DFT results

AuAg4In (Pm) by HSE -> calculated band gap 0.00 eV
potassium hexafluoroosmate(V) (R-3m) by r²SCAN -> mean electron effective mass 5.28 m_e
Ti2AlC (R-3m) by r²SCAN -> volume 13.9 Å³/atom
K2NaLiZn2Se4 (C222) by TASK -> mean electron effective mass 0.30 m_e
BaTiP2S8 (P-3) by vdW-DF-C09 -> volume 20.9 Å³/atom
Zr4AgCu (P4/mmm) by EAM (force field) (remark: doubtful: it relaxed to a cell whose proportions differ from the given one's by over 8%) -> lowest optical phonon at the zone centre (negative if imaginary) 85.64 cm⁻¹
TiMo4AlC2 (P-6m2) by WC -> density of states within about 0.2 eV of the Fermi level 0.634 states/eV per atom
WO3 (Pm-3m), +6.75% shear strain between [001] and [110] by DFT-LDA -> energy relative to the unstrained cell 13.30 meV/atom, shear stress 4.662 GPa
Cs2AgAlCl6 (Fm-3m), on the lattice of Cs2KAlCl6 by GGA-PBEsol -> calculated band gap 2.14 eV
CoPdSi (F-43m), cell parameters taken from IrPdSi by r²SCAN -> density of states within about 0.2 eV of the Fermi level 0.558 states/eV per atom, mean Fermi velocity 4.896 10⁵ m/s, spin polarisation near the Fermi level -58.00 %, largest spin moment on one atom 0.572 μB, Drude plasma energy (mean over directions) 5.340 eV, resistivity times mean free path, ρλ (mean over directions) 10.32 10⁻¹⁶ Ω m²
RbAgMgCl4 (I4mm) by r²SCAN -> lowest optical phonon at the zone centre (negative if imaginary) -65.05 cm⁻¹, mean electronic relative permittivity 2.861, long-wavelength refractive index (mean over directions) 1.692, birefringence (extraordinary less ordinary index) 0.019
cubic PbTiO3 (Pm-3m) by GGA-PBEsol -> lowest optical phonon at the zone centre (negative if imaginary) -152.4 cm⁻¹